crystal; symmetry; system; theory; remark; result
alpha-aluminum(III) oxide; R-3c; Ca_Al center, charge +2, spin 3/2, about C3 symmetry, nucleus: O with 3 Al at 1.87 to 1.95 Å, 1 O at 2.14 Å and 1 Ca at 2.16 Å, 2.14 Å from the atom with the most spin, mean of 3 alike; HSE06 hybrid DFT; the ground state is unsure; "principal ¹⁷O hyperfine value (smallest in size) 3.29 MHz; principal ¹⁷O hyperfine value (middle in size) 3.35 MHz; principal ¹⁷O hyperfine value (largest in size) -70.8 MHz; core-polarization part of the isotropic ¹⁷O hyperfine coupling 20.6 MHz"
β-gallium sesquioxide; -; S_O-V_Ga, charge 0, spin 1/2, on the Ga site with 4 O at a mean 1.84 Å and the O site with 3 Ga at a mean 1.87 Å, about C1 symmetry, nucleus: O with 3 Ga at 1.83 to 1.99 Å, 3.14 Å from the atom with the most spin; r2SCAN on HSE06 geometries; "a lower, rearranged state exists; in a test radical the isotropic part was over 25% off the all-electron value"; "isotropic ¹⁷O hyperfine coupling a -5.83 MHz; axial ¹⁷O hyperfine coupling b (A∥ = a + 2b) -4.22 MHz"
reaction Ru(cymene)(chd)* → Ru(cyclo[C(CH(CH2)(CH3))CHCHC(CH3)CHCH])(chd)* + H* on Ru(10-15) precovered with 0.6 cymene per nm²; -; 1.69 nm² cell, chd: 1,3-cyclohexadiene, cymene: p-cymene; harmonic transition-state theory on r2SCAN+rVV10//rev-vdW-DF2; "the same calculation in rev-vdW-DF2 missed its lab check on clean surfaces' barriers; the search may have missed a lower arrangement of the layer; may be too fast, as any rise to the separated fragments isn't counted"; log10 of the reaction probability per collision from the gas (300 °C, if the layer doesn't block it) 0.0
SrTiO3 (amorphous); -; reaction Ti-O + H2 → Ti-H + H-O of one molecule with one Ti-O bond, for the bond with the lowest-lying transition state identified; PBE0-D3(BJ) on r2SCAN+rVV10 geometries; "barely checked against measurements; a learned potential made the glass; probably about 0.2 eV too low, to judge by coupled cluster on molecules; the search is unsure in glasses with a metal; reducing the cations instead may be far more favourable; the attacked bond doesn't fully break; includes the molecule's move from another atom, where it may react more easily"; activation barrier (from the molecule's lowest state beside the bond) 0.43 eV
freestanding (010)-oriented ZrO2 thin film 6 cation layers thick, cut from the ferroelectric orthorhombic Pca2_1 phase; -; peroxide-type oxygen adsorption on both sides, 1 O per side per 27 Å² cell, polar c-axis; r2SCAN+rVV10; "not checked against measurements; the bare film is only metastable"; "energy change from the bare film (per O added as a peroxide, taking up O2, negative if favorable) 0.035 eV; change in ionisation energy from the bare film (from the bulk band edge, mean of both faces) 0.03 eV"
[Ce(C6H5O3)(H2O)6]2+ cation in aqueous media; -; "dodecahedral, doublet, ligand bound by 1 carbonyl O and 1 phenolic O; ligand, in any protonation state: maltolate"; ωB97M-V/SMD//B3LYP-D4 with 12 explicit outer waters; -; total intrinsic atomic orbital charge on the outer waters 0.42 e
Ru(EtCp)2 adsorbed on hydroxylated monoclinic HfO2(-111), with 2.3 terminal OH, 2.3 bridging OH and 2.3 H2O per nm²; -; molecularly adsorbed at 0.76 per nm²; r2SCAN+rVV10; -; "deformation energy of the surface 0.05 eV; deformation energy of the adsorbate 0.01 eV; interaction energy of the deformed adsorbate and surface -1.00 eV; nonlocal dispersion term of the adsorption energy -0.62 eV"
Ga vacancy (V_Ga) near the heterojunction of pseudomorphic In0.5Ga0.5As with InP(001); -; 5.2 Å inside the In0.5Ga0.5As layer from interface no. 1, 4-fold As coordination; HSE06 hybrid DFT; "one site in one model; one charge is only metastable; the defect moves or rebonds away from this site; not converged with the cell's size; this method missed its lab check; includes rebonding"; mass-weighted displacement ΔQ between the charge states (+1/-3) 23.0 amu^½ Å
OH-terminated α-cristobalite SiO2(101) with 4.9 single Si-OH groups per nm²; -; loss peak (mostly the symmetric C-H stretch of CH3 bonded to Si) in the infrared difference spectrum (after less before, reacting groups only, field normal to the surface, 20 cm-1 line width) of the step O-SiMe3* + SiH2Cl2 → O-SiH2Cl* + SiMe3Cl (earlier: SiMe3(NMe2) binds at O-H and loses NMe2 as HNMe2), 1.6 nm² supercell; r2SCAN+rVV10; "such values missed their lab check in r2SCAN+rVV10; the product may have lower forms"; harmonic wavenumber 3010 cm-1
wurtzite GaN; P63mc; Ge on Ga's site next to Li on Ga's site, charge 0, spin 1/2, about Cs symmetry, nucleus: Ge with 4 N at 1.83 to 1.89 Å, part of the defect, 5.12 Å from the atom with the most spin; PBEsol on HSE06 geometries; -; "quadrupole coupling eQVzz/h of ⁷³Ge 20.9 MHz; net spin on the atom (in its Voronoi cell) 0.001 electrons"
O3 adsorbed on β-Si3N4(10-10) with 4.5 NH2 and 4.5 NH per nm²; -; coverage 0.76 per nm², intact; r2SCAN+rVV10; "the gap nearly closes, so it's sensitive to the cell and method; at best metastable, as a reacted form is lower in r2SCAN+rVV10"; "shortest hydrogen bond (N-H···O, from the surface's H to the acceptor) 2.05 Å; largest change in O-O bond length on adsorption 0.060 Å"
gaseous CFClI2; -; name: chlorofluorodiiodomethane; binary-encounter-Bethe (BEB) theory on G0W0 levels//ωB97X-D3(BJ); not checked against measurements; "total electron-impact ionization cross section at 70 eV 16.4 Å²; total electron-impact ionization cross section at 100 eV 15.5 Å²; total electron-impact ionization cross section at 200 eV 11.9 Å²; total electron-impact ionization cross section at 500 eV 6.79 Å²; total electron-impact ionization cross section at 1000 eV 4.08 Å²"
a-InGaZnO (In:Ga:Zn = 10:1:1); -; "O atom (bonded to 2 In and 1 Ga; 3.73 Å from the defect) at interstitial H (charge +1; as a hydroxyl; nearest metals In at 2.6 Å, In at 2.6 Å, Zn at 2.7 Å, In at 2.8 Å and In at 3.3 Å)"; r2SCAN meta-GGA; "such values missed their lab check; a learned potential made the glass"; "quadrupole coupling C_Q of ¹⁷O 4.11 MHz; field-gradient asymmetry η 0.71"
HfF4(100); -; reaction Hf* + 4 F* + 2 N2H4(g) → Hf vacancy + HfF4(N2H4)2(g) at a top Hf atom (originally bonded to 6 F), 1.52 nm² cell; HSE06-D3(BJ)//r2SCAN+rVV10; not checked against measurements; overall reaction energy per atom removed 1.07 eV
gaseous MoO(Me-amd); -; name: (N,N'-dimethylacetamidinato)oxomolybdenum; G0W0@ωB97X-D3(BJ)//ωB97X-D3(BJ); not checked against measurements; "binding energy of occupied level 13 (counted from the highest, with levels of like energy grouped) 12.6 eV; binding energy of occupied level 14 (counted from the highest, with levels of like energy grouped) 12.6 eV; binding energy of occupied level 15 (counted from the highest, with levels of like energy grouped) 14.1 eV; binding energy of occupied level 16 (counted from the highest, with levels of like energy grouped) 14.5 eV; binding energy of occupied level 17 (counted from the highest, with levels of like energy grouped) 14.9 eV; binding energy of occupied level 18 (counted from the highest, with levels of like energy grouped) 15.2 eV"
amorphous indium gallium oxide with an atomic In:Ga ratio of 1:2; -; "O atom (bonded to 1 In and 2 Ga; 3.15 Å from the defect) at interstitial H (charge -1; as a hydroxyl; nearest metals Ga at 2.4 Å, In at 2.7 Å, Ga at 2.8 Å, Ga at 3.1 Å and Ga at 3.2 Å)"; LAK on r2SCAN geometries; "such values missed their lab check; a learned potential made the glass; metals trap two of the electrons, and in HSE06 such forms are almost never as stable as charge +1; includes a lasting rearrangement of the glass"; quadrupole coupling C_Q of ¹⁷O 4.37 MHz